Relaxed structures from a DFT study of an ordered alloy with Fe on 1 of 16 Mo sites in Mo (Im-3m); neutral Mo15Fe cell of symmetry Pm-3m, in tension along [100]

They can include metastable forms, forms that only their symmetry keeps from distorting, and reference structures, such as a clean host or a free molecule. Many lattices were held, and may come from another functional.

The crystal with its guest (Mo15Fe, net moment 2.5 μB), relaxed in r2SCAN with the lattice free:
{"group": "Pm-3m", "cell": {"a": 6.278}, "sites": [["Fe", "1a", 0, 0, 0], ["Mo", "1b", 0.5, 0.5, 0.5], ["Mo", "3c", 0, 0.5, 0.5], ["Mo", "3d", 0, 0, 0.5], ["Mo", "8g", 0.2497, 0.2497, 0.2497]]}

The crystal with its guest (Mo15Fe, net moment 2.5 μB), relaxed in r2SCAN with its tensile strain held at 1% and its other strains free:
{"group": "P4/mmm", "cell": {"a": 6.262, "c": 6.341}, "sites": [["Fe", "1a", 0, 0, 0], ["Mo", "1b", 0, 0, 0.5], ["Mo", "1c", 0.5, 0.5, 0], ["Mo", "1d", 0.5, 0.5, 0.5], ["Mo", "2e", 0, 0.5, 0.5], ["Mo", "2f", 0, 0.5, 0], ["Mo", "8r", 0.2498, 0.2498, 0.2499]]}

The crystal with its guest (Mo15Fe, net moment 2.6 μB), relaxed in r2SCAN with its tensile strain held at 2.5% and its other strains free:
{"group": "P4/mmm", "cell": {"a": 6.238, "c": 6.435}, "sites": [["Fe", "1a", 0, 0, 0], ["Mo", "1b", 0, 0, 0.5], ["Mo", "1c", 0.5, 0.5, 0], ["Mo", "1d", 0.5, 0.5, 0.5], ["Mo", "2e", 0, 0.5, 0.5], ["Mo", "2f", 0, 0.5, 0], ["Mo", "8r", 0.2497, 0.2497, 0.2501]]}

The crystal with its guest (Mo15Fe, net moment 2.8 μB), relaxed in r2SCAN with its tensile strain held at 5% and its other strains free:
{"group": "P4/mmm", "cell": {"a": 6.199, "c": 6.592}, "sites": [["Fe", "1a", 0, 0, 0], ["Mo", "1b", 0, 0, 0.5], ["Mo", "1c", 0.5, 0.5, 0], ["Mo", "1d", 0.5, 0.5, 0.5], ["Mo", "2e", 0, 0.5, 0.5], ["Mo", "2f", 0, 0.5, 0], ["Mo", "8r", 0.2496, 0.2496, 0.2504]]}

The crystal with its guest (Mo15Fe, net moment 2.9 μB), relaxed in r2SCAN with its tensile strain held at 7.5% and its other strains free:
{"group": "P4/mmm", "cell": {"a": 6.158, "c": 6.749}, "sites": [["Fe", "1a", 0, 0, 0], ["Mo", "1b", 0, 0, 0.5], ["Mo", "1c", 0.5, 0.5, 0], ["Mo", "1d", 0.5, 0.5, 0.5], ["Mo", "2e", 0, 0.5, 0.5], ["Mo", "2f", 0, 0.5, 0], ["Mo", "8r", 0.2495, 0.2495, 0.2506]]}

The crystal with its guest (Mo15Fe, net moment 3 μB), relaxed in r2SCAN with its tensile strain held at 10% and its other strains free:
{"group": "P4/mmm", "cell": {"a": 6.115, "c": 6.906}, "sites": [["Fe", "1a", 0, 0, 0], ["Mo", "1b", 0, 0, 0.5], ["Mo", "1c", 0.5, 0.5, 0], ["Mo", "1d", 0.5, 0.5, 0.5], ["Mo", "2e", 0, 0.5, 0.5], ["Mo", "2f", 0, 0.5, 0], ["Mo", "8r", 0.2493, 0.2493, 0.2508]]}

The crystal with its guest (Mo15Fe, net moment 3.1 μB), relaxed in r2SCAN with its tensile strain held at 11.25% and its other strains free:
{"group": "P4/mmm", "cell": {"a": 6.089, "c": 6.985}, "sites": [["Fe", "1a", 0, 0, 0], ["Mo", "1b", 0, 0, 0.5], ["Mo", "1c", 0.5, 0.5, 0], ["Mo", "1d", 0.5, 0.5, 0.5], ["Mo", "2e", 0, 0.5, 0.5], ["Mo", "2f", 0, 0.5, 0], ["Mo", "8r", 0.2491, 0.2491, 0.2508]]}

The crystal with its guest (Mo15Fe, net moment 3.3 μB), relaxed in r2SCAN with its tensile strain held at 15% and its other strains free:
{"group": "P4/mmm", "cell": {"a": 5.999, "c": 7.22}, "sites": [["Fe", "1a", 0, 0, 0], ["Mo", "1b", 0, 0, 0.5], ["Mo", "1c", 0.5, 0.5, 0], ["Mo", "1d", 0.5, 0.5, 0.5], ["Mo", "2e", 0, 0.5, 0.5], ["Mo", "2f", 0, 0.5, 0], ["Mo", "8r", 0.2487, 0.2487, 0.2483]]}

The crystal with its guest (Mo15Fe, net moment 3.3 μB), relaxed in r2SCAN with its tensile strain held at 13.75% and its other strains free:
{"group": "P4/mmm", "cell": {"a": 6.031, "c": 7.142}, "sites": [["Fe", "1a", 0, 0, 0], ["Mo", "1b", 0, 0, 0.5], ["Mo", "1c", 0.5, 0.5, 0], ["Mo", "1d", 0.5, 0.5, 0.5], ["Mo", "2e", 0, 0.5, 0.5], ["Mo", "2f", 0, 0.5, 0], ["Mo", "8r", 0.2486, 0.2486, 0.2505]]}

The crystal with its guest (Mo15Fe, net moment 3.2 μB), relaxed in r2SCAN with its tensile strain held at 12.5% and its other strains free:
{"group": "P4/mmm", "cell": {"a": 6.062, "c": 7.063}, "sites": [["Fe", "1a", 0, 0, 0], ["Mo", "1b", 0, 0, 0.5], ["Mo", "1c", 0.5, 0.5, 0], ["Mo", "1d", 0.5, 0.5, 0.5], ["Mo", "2e", 0, 0.5, 0.5], ["Mo", "2f", 0, 0.5, 0], ["Mo", "8r", 0.2489, 0.2489, 0.2504]]}

The crystal with its guest (Mo15Fe, net moment 2.2 μB), relaxed in PBEsol with the lattice free:
{"group": "Pm-3m", "cell": {"a": 6.23}, "sites": [["Fe", "1a", 0, 0, 0], ["Mo", "1b", 0.5, 0.5, 0.5], ["Mo", "3c", 0, 0.5, 0.5], ["Mo", "3d", 0, 0, 0.5], ["Mo", "8g", 0.2493, 0.2493, 0.2493]]}

The crystal with its guest (Mo15Fe, net moment 2.2 μB), relaxed in PBEsol with its tensile strain held at 1% and its other strains free:
{"group": "P4/mmm", "cell": {"a": 6.214, "c": 6.293}, "sites": [["Fe", "1a", 0, 0, 0], ["Mo", "1b", 0, 0, 0.5], ["Mo", "1c", 0.5, 0.5, 0], ["Mo", "1d", 0.5, 0.5, 0.5], ["Mo", "2e", 0, 0.5, 0.5], ["Mo", "2f", 0, 0.5, 0], ["Mo", "8r", 0.2493, 0.2493, 0.2494]]}

The crystal with its guest (Mo15Fe, net moment 2.3 μB), relaxed in PBEsol with its tensile strain held at 2.5% and its other strains free:
{"group": "P4/mmm", "cell": {"a": 6.189, "c": 6.386}, "sites": [["Fe", "1a", 0, 0, 0], ["Mo", "1b", 0, 0, 0.5], ["Mo", "1c", 0.5, 0.5, 0], ["Mo", "1d", 0.5, 0.5, 0.5], ["Mo", "2e", 0, 0.5, 0.5], ["Mo", "2f", 0, 0.5, 0], ["Mo", "8r", 0.2493, 0.2493, 0.2495]]}

The crystal with its guest (Mo15Fe, net moment 2.4 μB), relaxed in PBEsol with its tensile strain held at 5% and its other strains free:
{"group": "P4/mmm", "cell": {"a": 6.148, "c": 6.542}, "sites": [["Fe", "1a", 0, 0, 0], ["Mo", "1b", 0, 0, 0.5], ["Mo", "1c", 0.5, 0.5, 0], ["Mo", "1d", 0.5, 0.5, 0.5], ["Mo", "2e", 0, 0.5, 0.5], ["Mo", "2f", 0, 0.5, 0], ["Mo", "8r", 0.2492, 0.2492, 0.2497]]}

The crystal with its guest (Mo15Fe, net moment 2.5 μB), relaxed in PBEsol with its tensile strain held at 7.5% and its other strains free:
{"group": "P4/mmm", "cell": {"a": 6.106, "c": 6.698}, "sites": [["Fe", "1a", 0, 0, 0], ["Mo", "1b", 0, 0, 0.5], ["Mo", "1c", 0.5, 0.5, 0], ["Mo", "1d", 0.5, 0.5, 0.5], ["Mo", "2e", 0, 0.5, 0.5], ["Mo", "2f", 0, 0.5, 0], ["Mo", "8r", 0.2491, 0.2491, 0.2498]]}

The crystal with its guest (Mo15Fe, net moment 2.6 μB), relaxed in PBEsol with its tensile strain held at 10% and its other strains free:
{"group": "P4/mmm", "cell": {"a": 6.059, "c": 6.853}, "sites": [["Fe", "1a", 0, 0, 0], ["Mo", "1b", 0, 0, 0.5], ["Mo", "1c", 0.5, 0.5, 0], ["Mo", "1d", 0.5, 0.5, 0.5], ["Mo", "2e", 0, 0.5, 0.5], ["Mo", "2f", 0, 0.5, 0], ["Mo", "8r", 0.2487, 0.2487, 0.2496]]}

The crystal with its guest (Mo15Fe, net moment 2.7 μB), relaxed in PBEsol with its tensile strain held at 12.5% and its other strains free:
{"group": "P4/mmm", "cell": {"a": 6.003, "c": 7.009}, "sites": [["Fe", "1a", 0, 0, 0], ["Mo", "1b", 0, 0, 0.5], ["Mo", "1c", 0.5, 0.5, 0], ["Mo", "1d", 0.5, 0.5, 0.5], ["Mo", "2e", 0, 0.5, 0.5], ["Mo", "2f", 0, 0.5, 0], ["Mo", "8r", 0.2482, 0.2482, 0.2488]]}

The crystal with its guest (Mo15Fe, net moment 2.6 μB), relaxed in PBEsol with its tensile strain held at 11.25% and its other strains free:
{"group": "P4/mmm", "cell": {"a": 6.032, "c": 6.931}, "sites": [["Fe", "1a", 0, 0, 0], ["Mo", "1b", 0, 0, 0.5], ["Mo", "1c", 0.5, 0.5, 0], ["Mo", "1d", 0.5, 0.5, 0.5], ["Mo", "2e", 0, 0.5, 0.5], ["Mo", "2f", 0, 0.5, 0], ["Mo", "8r", 0.2485, 0.2485, 0.2491]]}

The crystal with its guest (Mo15Fe, net moment 2.7 μB), relaxed in PBEsol with its tensile strain held at 15% and its other strains free:
{"group": "P4/mmm", "cell": {"a": 5.931, "c": 7.165}, "sites": [["Fe", "1a", 0, 0, 0], ["Mo", "1b", 0, 0, 0.5], ["Mo", "1c", 0.5, 0.5, 0], ["Mo", "1d", 0.5, 0.5, 0.5], ["Mo", "2e", 0, 0.5, 0.5], ["Mo", "2f", 0, 0.5, 0], ["Mo", "8r", 0.2481, 0.2481, 0.2442]]}

The crystal with its guest (Mo15Fe, net moment 2.7 μB), relaxed in PBEsol with its tensile strain held at 13.75% and its other strains free:
{"group": "P4/mmm", "cell": {"a": 5.968, "c": 7.087}, "sites": [["Fe", "1a", 0, 0, 0], ["Mo", "1b", 0, 0, 0.5], ["Mo", "1c", 0.5, 0.5, 0], ["Mo", "1d", 0.5, 0.5, 0.5], ["Mo", "2e", 0, 0.5, 0.5], ["Mo", "2f", 0, 0.5, 0], ["Mo", "8r", 0.2481, 0.2481, 0.2462]]}

The crystal with its guest (Mo15Fe, net moment 2.7 μB), relaxed in PBEsol with its tensile strain held at 13.13% and its other strains free:
{"group": "P4/mmm", "cell": {"a": 5.985, "c": 7.049}, "sites": [["Fe", "1a", 0, 0, 0], ["Mo", "1b", 0, 0, 0.5], ["Mo", "1c", 0.5, 0.5, 0], ["Mo", "1d", 0.5, 0.5, 0.5], ["Mo", "2e", 0, 0.5, 0.5], ["Mo", "2f", 0, 0.5, 0], ["Mo", "8r", 0.2482, 0.2482, 0.248]]}

The crystal with its guest (Mo15Fe, net moment 2.7 μB), relaxed in PBEsol with its tensile strain held at 11.96% and its other strains free:
{"group": "P4/mmm", "cell": {"a": 6.016, "c": 6.976}, "sites": [["Fe", "1a", 0, 0, 0], ["Mo", "1b", 0, 0, 0.5], ["Mo", "1c", 0.5, 0.5, 0], ["Mo", "1d", 0.5, 0.5, 0.5], ["Mo", "2e", 0, 0.5, 0.5], ["Mo", "2f", 0, 0.5, 0], ["Mo", "8r", 0.2484, 0.2484, 0.2485]]}

The crystal with its guest (Mo15Fe, net moment 2.3 μB), relaxed in RPBE with the lattice free:
{"group": "Pm-3m", "cell": {"a": 6.325}, "sites": [["Fe", "1a", 0, 0, 0], ["Mo", "1b", 0.5, 0.5, 0.5], ["Mo", "3c", 0, 0.5, 0.5], ["Mo", "3d", 0, 0, 0.5], ["Mo", "8g", 0.2495, 0.2495, 0.2495]]}

The crystal with its guest (Mo15Fe, net moment 2.3 μB), relaxed in RPBE with its tensile strain held at 1% and its other strains free:
{"group": "P4/mmm", "cell": {"a": 6.308, "c": 6.388}, "sites": [["Fe", "1a", 0, 0, 0], ["Mo", "1b", 0, 0, 0.5], ["Mo", "1c", 0.5, 0.5, 0], ["Mo", "1d", 0.5, 0.5, 0.5], ["Mo", "2e", 0, 0.5, 0.5], ["Mo", "2f", 0, 0.5, 0], ["Mo", "8r", 0.2496, 0.2496, 0.2497]]}

The crystal with its guest (Mo15Fe, net moment 2.4 μB), relaxed in RPBE with its tensile strain held at 2.5% and its other strains free:
{"group": "P4/mmm", "cell": {"a": 6.283, "c": 6.483}, "sites": [["Fe", "1a", 0, 0, 0], ["Mo", "1b", 0, 0, 0.5], ["Mo", "1c", 0.5, 0.5, 0], ["Mo", "1d", 0.5, 0.5, 0.5], ["Mo", "2e", 0, 0.5, 0.5], ["Mo", "2f", 0, 0.5, 0], ["Mo", "8r", 0.2496, 0.2496, 0.2499]]}

The crystal with its guest (Mo15Fe, net moment 2.6 μB), relaxed in RPBE with its tensile strain held at 5% and its other strains free:
{"group": "P4/mmm", "cell": {"a": 6.243, "c": 6.641}, "sites": [["Fe", "1a", 0, 0, 0], ["Mo", "1b", 0, 0, 0.5], ["Mo", "1c", 0.5, 0.5, 0], ["Mo", "1d", 0.5, 0.5, 0.5], ["Mo", "2e", 0, 0.5, 0.5], ["Mo", "2f", 0, 0.5, 0], ["Mo", "8r", 0.2494, 0.2494, 0.2501]]}

The crystal with its guest (Mo15Fe, net moment 2.7 μB), relaxed in RPBE with its tensile strain held at 7.5% and its other strains free:
{"group": "P4/mmm", "cell": {"a": 6.202, "c": 6.799}, "sites": [["Fe", "1a", 0, 0, 0], ["Mo", "1b", 0, 0, 0.5], ["Mo", "1c", 0.5, 0.5, 0], ["Mo", "1d", 0.5, 0.5, 0.5], ["Mo", "2e", 0, 0.5, 0.5], ["Mo", "2f", 0, 0.5, 0], ["Mo", "8r", 0.2493, 0.2493, 0.2504]]}

The crystal with its guest (Mo15Fe, net moment 2.8 μB), relaxed in RPBE with its tensile strain held at 10% and its other strains free:
{"group": "P4/mmm", "cell": {"a": 6.155, "c": 6.957}, "sites": [["Fe", "1a", 0, 0, 0], ["Mo", "1b", 0, 0, 0.5], ["Mo", "1c", 0.5, 0.5, 0], ["Mo", "1d", 0.5, 0.5, 0.5], ["Mo", "2e", 0, 0.5, 0.5], ["Mo", "2f", 0, 0.5, 0], ["Mo", "8r", 0.249, 0.249, 0.2505]]}

The crystal with its guest (Mo15Fe, net moment 2.8 μB), relaxed in RPBE with its tensile strain held at 11.25% and its other strains free:
{"group": "P4/mmm", "cell": {"a": 6.129, "c": 7.036}, "sites": [["Fe", "1a", 0, 0, 0], ["Mo", "1b", 0, 0, 0.5], ["Mo", "1c", 0.5, 0.5, 0], ["Mo", "1d", 0.5, 0.5, 0.5], ["Mo", "2e", 0, 0.5, 0.5], ["Mo", "2f", 0, 0.5, 0], ["Mo", "8r", 0.2488, 0.2488, 0.2504]]}

The crystal with its guest (Mo15Fe, net moment 3 μB), relaxed in RPBE with its tensile strain held at 15% and its other strains free:
{"group": "P4/mmm", "cell": {"a": 6.031, "c": 7.273}, "sites": [["Fe", "1a", 0, 0, 0], ["Mo", "1b", 0, 0, 0.5], ["Mo", "1c", 0.5, 0.5, 0], ["Mo", "1d", 0.5, 0.5, 0.5], ["Mo", "2e", 0, 0.5, 0.5], ["Mo", "2f", 0, 0.5, 0], ["Mo", "8r", 0.2484, 0.2484, 0.2461]]}

The crystal with its guest (Mo15Fe, net moment 2.9 μB), relaxed in RPBE with its tensile strain held at 13.75% and its other strains free:
{"group": "P4/mmm", "cell": {"a": 6.068, "c": 7.194}, "sites": [["Fe", "1a", 0, 0, 0], ["Mo", "1b", 0, 0, 0.5], ["Mo", "1c", 0.5, 0.5, 0], ["Mo", "1d", 0.5, 0.5, 0.5], ["Mo", "2e", 0, 0.5, 0.5], ["Mo", "2f", 0, 0.5, 0], ["Mo", "8r", 0.2484, 0.2484, 0.2498]]}

The crystal with its guest (Mo15Fe, net moment 2.9 μB), relaxed in RPBE with its tensile strain held at 12.5% and its other strains free:
{"group": "P4/mmm", "cell": {"a": 6.101, "c": 7.115}, "sites": [["Fe", "1a", 0, 0, 0], ["Mo", "1b", 0, 0, 0.5], ["Mo", "1c", 0.5, 0.5, 0], ["Mo", "1d", 0.5, 0.5, 0.5], ["Mo", "2e", 0, 0.5, 0.5], ["Mo", "2f", 0, 0.5, 0], ["Mo", "8r", 0.2486, 0.2486, 0.2497]]}
